{"compound": "Ta3MoCo2 (1 1 0)", "space_group": "Fmm2, orthorhombic", "system": "film 8.5 angstroms in thickness", "method": "vdW-DF-cx", "remark": "doubtful: it includes the strain energy of another functional's geometry", "surface energy [J m⁻²]": 3.29}
{"compound": "γ-MoC", "space_group": "P-6m2", "system": "(11-20) surface, 5.8 Å film", "method": "PET-MAD-S 1.6 (machine-learned potential)", "surface energy [J m⁻²]": 3.44}
{"compound": "MgZnO2", "space_group": "P4/mmm, tetragonal", "method": "PBEsol", "volume per atom [Å3/atom]": 9.8}
{"compound": "ZrO2", "space_group": "P4_2/nmc, tetragonal", "system": "P_O, 1 out of 16", "method": "r²SCAN", "total spin magnetic moment of the cell [μB]": 1, "max. atomic spin moment ms [μB]": 0.280}